{"compound": "ScZn3AlO6", "space_group": "R3m", "method": "AM05", "electron effective mass m* [m₀]": 0.33}
{"compound": "GeS2", "space_group": "I-42d", "system": "(100) plane strained biaxially by +1%", "method": "PBEsol", "electron effective mass m* [m₀]": 0.87}
{"compound": "C4H3F2N", "space_group": "Pbca", "system": "at 3 GPa", "method": "r²SCAN+D3(BJ)", "electron effective mass m* [m₀]": 0.65}
{"compound": "LiLuNiPb", "space_group": "F-43m", "system": "(001) plane strained biaxially by +0.5%", "method": "r2SCAN", "remark": "doubtful", "electron effective mass m* [m₀]": 0.63}
{"compound": "Ag4SF2", "space_group": "I4/mmm", "method": "r²SCAN+D3(BJ)", "electron effective mass m* [m₀]": 0.49}
{"compound": "CsCl-type CsBr", "system": "-2.4% biaxial strain in (110), no Poisson relaxation", "method": "TPSS", "electron effective mass m* [m₀]": 0.31}
{"compound": "C4H9NO4Se", "space_group": "Pc", "system": "3 GPa", "method": "rVV10", "electron effective mass m* [m₀]": 1.90}
{"compound": "ZrGeO4", "space_group": "P4/nbm", "system": "(001) plane strained biaxially by -1%", "method": "HSE06", "electron effective mass m* [m₀]": 1.05}
{"compound": "BeCdHgSe3", "space_group": "Cm", "method": "PBEsol", "electron effective mass m* [m₀]": 0.07}
{"compound": "CsNa2SbSe4", "space_group": "I-42m", "method": "HSE06", "electron effective mass m* [m₀]": 0.79}
{"compound": "Y3AlO6", "space_group": "R3", "system": "at 3 GPa", "method": "AM05", "electron effective mass m* [m₀]": 0.61}
{"compound": "InSb3STe5", "space_group": "Cm", "method": "r2SCAN", "electron effective mass m* [m₀]": 0.20}
{"compound": "HCl", "space_group": "Pnma", "system": "3 GPa", "method": "SCAN", "electron effective mass m* [m₀]": 0.71}
{"compound": "SnGeSSe", "space_group": "Pm", "system": "+1.5% [100]/[001] shear strain", "method": "r²SCAN+rVV10", "electron effective mass m* [m₀]": 0.31}
{"compound": "K4Na2SbBi", "space_group": "P-6m2", "method": "r2SCAN", "electron effective mass m* [m₀]": 0.13}
{"compound": "NbOBr3", "space_group": "Aem2", "system": "lattice fixed to that of VOBr3", "method": "MS1", "electron effective mass m* [m₀]": 5.07}
{"compound": "CaTa2O6", "space_group": "C2/m", "method": "PBEsol", "electron effective mass m* [m₀]": 1.19}
{"compound": "Nb2MoO8", "space_group": "Cmm2", "method": "WC", "electron effective mass m* [m₀]": 1.15}
{"compound": "CdInBr3", "space_group": "Pnma", "system": "lattice fixed to that of MgInBr3", "method": "r²SCAN+rVV10", "electron effective mass m* [m₀]": 0.55}
{"compound": "CdTe", "space_group": "P4_2/mnm", "system": "+1.12% [001]/[110] shear strain", "method": "PBEsol", "electron effective mass m* [m₀]": 0.07, "experiment": "unstrained CdTe (F-43m): electron mass = 0.111 m_e"}
{"compound": "Pb4ZnS4Te", "space_group": "I4/m", "method": "PBEsol", "remark": "doubtful: the gap is so narrow that the bands may be inverted", "electron effective mass m* [m₀]": 0.22}
{"compound": "Ca4TaNbO9", "space_group": "P3c1", "method": "r2SCAN", "electron effective mass m* [m₀]": 3.33}
{"compound": "vacancy-ordered double perovskite Cs2PtCl6", "space_group": "Fm-3m", "system": "+1.6% uniaxial deformation along [110]", "method": "PBEsol", "remark": "doubtful", "electron effective mass m* [m₀]": 0.83}
{"compound": "ZrSn2S6", "space_group": "P-31m", "method": "rev-vdW-DF2", "electron effective mass m* [m₀]": 0.47}
{"compound": "GeSe2", "space_group": "I-42d", "system": "6 GPa", "method": "LDA", "electron effective mass m* [m₀]": 0.30}
{"compound": "Ti4O4TeS3", "space_group": "I4mm", "method": "r²SCAN+D3(BJ)", "electron effective mass m* [m₀]": 1.72}
{"compound": "Al2PAs", "space_group": "R3m", "method": "r2SCAN", "remark": "doubtful", "electron effective mass m* [m₀]": 0.32}
{"compound": "BaSrPb", "space_group": "P4/nmm", "method": "HSE06", "electron effective mass m* [m₀]": 0.11}
{"compound": "C7H6N4O", "space_group": "P-1", "method": "r²SCAN+D3(BJ)", "remark": "doubtful", "electron effective mass m* [m₀]": 5.41}
{"compound": "Sn4TeS7", "space_group": "P3m1", "system": "+3% biaxial strain in (0001), no Poisson relaxation", "method": "r²SCAN-L", "electron effective mass m* [m₀]": 0.52}
{"compound": "ZnNbVO6", "space_group": "Cm", "system": "-1% uniaxial deformation along [100]", "method": "LDA", "remark": "doubtful", "electron effective mass m* [m₀]": 2.77}
{"compound": "pyrite-type PtN2", "method": "N12", "electron effective mass m* [m₀]": 0.64}